{"formula": "gaseous SeHI", "case": "name: hydridoiodoselenium", "xc": "r²SCAN-D4//ωB97X-D3(BJ)", "remark": "not checked against measurements; probably a little low, as the bonds to iodine come out too short", "vertical electron affinity [eV]": 0.94, "anion vertical detachment energy [eV]": 2.79}
{"formula": "gaseous RuI(CO)2", "case": "name: dicarbonyliodoruthenium", "xc": "PBE0-D3(BJ)//ωB97X-D3(BJ)", "remark": "not checked against measurements; probably a little low, as the bonds to iodine come out too short", "vertical electron affinity [eV]": 2.43, "anion vertical detachment energy [eV]": 2.81}
{"formula": "gaseous SiFI3", "case": "name: fluorotriiodosilane", "xc": "CCSD(T)//ωB97X-D3(BJ)", "remark": "not checked against measurements", "vertical electron affinity [eV]": 0.37, "adiabatic electron affinity [eV]": 1.56, "anion vertical detachment energy [eV]": 2.54}
{"formula": "gaseous WO", "case": "name: tungsten monoxide", "xc": "B2GP-PLYP-D3(BJ)//ωB97X-D3(BJ)", "remark": "not checked against measurements; includes a large, rough spin-orbit shift; a ground state's spin is unsure", "vertical electron affinity [eV]": 0.74, "adiabatic electron affinity [eV]": 0.84}
{"formula": "gaseous Ni(CO)2(PF3)", "case": "name: dicarbonyl(trifluorophosphine)nickel", "xc": "PBE0-D3(BJ)//ωB97X-D3(BJ)", "remark": "not checked against measurements", "vertical electron affinity [eV]": 1.13, "adiabatic electron affinity [eV]": 1.42, "anion vertical detachment energy [eV]": 1.63}
{"formula": "gaseous Co(allyl)(CO)", "case": "name: (allyl)(carbonyl)cobalt", "xc": "ωB97M-V//ωB97X-D3(BJ)", "remark": "not checked against measurements", "vertical electron affinity [eV]": 0.49, "adiabatic electron affinity [eV]": 0.98}
{"formula": "gaseous Ni(O2CH)", "case": "name: (formato)nickel", "xc": "r²SCAN-D4//ωB97X-D3(BJ)", "remark": "not checked against measurements; the double hybrid and the other functionals disagree", "vertical electron affinity [eV]": 1.08}
{"formula": "gaseous MoCp(OMe)", "case": "name: (cyclopentadienyl)(methoxo)molybdenum", "xc": "B2GP-PLYP-D3(BJ)//ωB97X-D3(BJ)", "remark": "not checked against measurements; spin-contaminated; an electronic state is unsure", "vertical electron affinity [eV]": 0.02, "adiabatic electron affinity [eV]": 0.08, "anion vertical detachment energy [eV]": 0.07}
{"formula": "gaseous TiI", "case": "name: titanium monoiodide", "xc": "B2GP-PLYP-D3(BJ)//ωB97X-D3(BJ)", "remark": "not checked against measurements; probably a little low, as the bonds to iodine come out too short", "vertical electron affinity [eV]": 1.16, "anion vertical detachment energy [eV]": 1.30}
{"formula": "gaseous IrO2(OH)", "case": "name: hydroxodioxoiridium", "xc": "PBE0-D3(BJ)//ωB97X-D3(BJ)", "remark": "not checked against measurements", "vertical electron affinity [eV]": 1.85, "adiabatic electron affinity [eV]": 2.25, "anion vertical detachment energy [eV]": 2.54}
{"formula": "gaseous Mn(EtCp)", "case": "name: (ethylcyclopentadienyl)manganese", "xc": "CCSD(T)//ωB97X-D3(BJ)", "remark": "not checked against measurements", "vertical electron affinity [eV]": 0.54, "adiabatic electron affinity [eV]": 0.65, "anion vertical detachment energy [eV]": 1.33}
{"formula": "gaseous Nb(NtBu)Cl2", "case": "name: (tert-butylimido)dichloroniobium", "xc": "ωB97M-V//ωB97X-D3(BJ)", "remark": "not checked against measurements; spin-contaminated", "vertical electron affinity [eV]": 1.45}
{"formula": "gaseous NiCl2(SMe2)", "case": "name: dichloro(dimethyl sulfide)nickel", "xc": "ωB97M-V//ωB97X-D3(BJ)", "remark": "not checked against measurements", "vertical electron affinity [eV]": 2.06, "adiabatic electron affinity [eV]": 2.20, "anion vertical detachment energy [eV]": 2.34}
{"formula": "gaseous TiOI", "case": "name: iodooxotitanium", "xc": "r²SCAN-D4//ωB97X-D3(BJ)", "remark": "not checked against measurements; not a one-electron transition, so may not be a spectrum's first strong band; probably a little low, as the bonds to iodine come out too short", "vertical electron affinity [eV]": 1.56}
{"formula": "gaseous TaCl(NMe2)", "case": "name: chloro(dimethylamido)tantalum", "xc": "B2GP-PLYP-D3(BJ)//ωB97X-D3(BJ)", "remark": "not checked against measurements; a ground state's spin is unsure; spin-contaminated", "vertical electron affinity [eV]": 0.56}
{"formula": "gaseous ScI2", "case": "name: scandium diiodide", "xc": "ωB97M-V//ωB97X-D3(BJ)", "remark": "not checked against measurements; spin-contaminated; not a one-electron transition, so may not be a spectrum's first strong band; probably a little low, as the bonds to iodine come out too short", "vertical electron affinity [eV]": 1.68, "anion vertical detachment energy [eV]": 1.69}